{"formula": "a-InZnO (In:Zn = 1:5)", "case": "O atom (neighbours Zn at 1.97 Å (which has 4 O), Zn at 2.03 Å (5 O), In at 2.21 Å (6 O), In at 2.22 Å (6 O); 3.74 Å from the defect) at an O vacancy (charge +2; the missing O was bonded to 3 In; nearest metals In at 2.1 Å, In at 2.3 Å, In at 2.9 Å, Zn at 2.9 Å and Zn at 3.1 Å)", "xc": "LAK on r²SCAN geometries", "remark": "such values missed their lab check; a learned potential made the glass; includes a lasting rearrangement of the glass", "¹⁷O C_Q [MHz]": -2.52, "quadrupole asymmetry parameter η": 0.40}
{"formula": "a-InGaZnO (In:Ga:Zn = 2:1:1)", "case": "O atom (bonded to 2 In and 1 Ga; 2.96 Å from the defect) at an O vacancy holding one H (charge -1; as H on metal; the missing O was bonded to 4 In; nearest metals In at 1.9 Å, In at 2.4 Å, In at 2.7 Å, In at 2.9 Å and In at 3.5 Å)", "xc": "HSE06 on r²SCAN geometries", "remark": "such values missed their lab check; a learned potential made the glass; it may ionize in a larger cell; metals trap two of the electrons, and in HSE06 such forms are almost never as stable as charge +1", "¹⁷O C_Q [MHz]": 6.09}